| Crystal | Method | Remark | Result |
|---|---|---|---|
| ZnO containing 10^17 Ag atoms/cm³, grown at 900 °C and anion richness 1 (0 = anion-poor, 1 = anion-rich) | r2SCAN | - | Fermi level position at 300 K 0.339 eV; acceptor ionization energy 0.533 eV; base-10 logarithm of the equilibrium solubility in cm⁻³ 18.62; supersaturation Δμ -0.450 eV |
| c-GaN with 10^15 cm⁻³ of Mg incorporated during growth (1030 °C, anion share 1, 10^0 bar hydrogen) and a subsequent anneal at 975 °C | r2SCAN | hydrogen from H2 or its compound with the anion, whichever gives it the lower chemical potential | Fermi level position at 300 K 0.297 eV; acceptor ionization energy 0.127 eV |
| GeO2 grown in a hydrogen ambient (10^−0.5 bar, 1300 °C, anion share 1) with Ga at a doping level of 10^19.3 cm⁻³ and given a post-growth anneal at 1100 °C | r2SCAN | hydrogen from H2 or its compound with the anion, whichever gives it the lower chemical potential | Fermi level position at 300 K 0.0544 eV; acceptor ionization energy 0.112 eV; log₁₀(compensating charge density/cm⁻³) 12.71; base-10 logarithm of the equilibrium solubility in cm⁻³ 20.78; supersaturation Δμ -0.997 eV |